DFT results

According to EAM (force field), TiAg [Pmma] (remark: without LO-TO splitting) has a maximum zone-center phonon frequency (no LO-TO splitting) of 244 cm-1.